Simulation summary

With HSE06, we obtain for Sn substituting for Sb (8-fold site) in NaInSb [P1] (1 in 12) a calculated HOMO-LUMO gap of 0.000 eV.
Calculations on the neutral fluorine interstitial (F_i) in Mg2Zn2S3Te [P3m1] (32 atoms per supercell) with PBE0 yield a calculated HOMO-LUMO gap of 0.000 eV.
With PBE0, we obtain for molybdenum replacing silicon (Mo_Si) in tribarium silicate (Ba3SiO5) [I4/mcm] (1 of 4 replaced) a calculated HOMO-LUMO gap of 2.467 eV and a net μ_spin per cell of 2 μ_B.
Calculations on a neutral missing tantalum atom (Va_Ta) in TaVO5 [Pmc21] (28 atoms per supercell) with DSH yield a calculated HOMO-LUMO gap of 1.324 eV, a net μ_spin per cell of 5 μ_B and a max. atomic spin moment ms of 1.498 μ_B.
With PBE0, we obtain for a neutral missing hydrogen atom (V_H) in KCuH2 [I-42d] (32 atoms per supercell) a calculated HOMO-LUMO gap of 1.512 eV, a net μ_spin per cell of 1 μ_B and a max. atomic spin moment ms of 0.065 μ_B.
With HSE06, we obtain for a neutral missing silicon atom (V_Si) (site 5 of 6) in SnSi3 [P1] (32 atoms per supercell) a calculated HOMO-LUMO gap of 0.000 eV.
With r2SCAN, we obtain for SnSiGe2 [Pmc21] a calculated HOMO-LUMO gap of 0.101 eV.
With PBEsol, we obtain for chalcopyrite cadmium tin diarsenide [I-42d] a calculated HOMO-LUMO gap of 0.000 eV.
Calculations on a neutral manganese-on-lanthanum antisite (Mn_La) in orthorhombic lanthanum manganese oxide (40 atoms per supercell) with WC yield a calculated HOMO-LUMO gap of 0.000 eV.
Calculations on indium replacing molybdenum (In_Mo) (site 3 of 3) in WMo3Se4Te4 [Pmm2] (1 of 6 replaced) with r2SCAN (remark: doubtful: the moment doesn't fit the electron count, so bands are partly filled on this k-mesh) yield a calculated HOMO-LUMO gap of 0.000 eV.
With rVV10, we obtain for aluminum replacing indium (Al_In) (site 2 of 2) in rhombohedral indium(II) selenide (1 of 14 replaced) a calculated HOMO-LUMO gap of 0.025 eV.
Calculations on CuAu-type copper indium disulfide with optB86b-vdW yield a calculated HOMO-LUMO gap of 0.017 eV.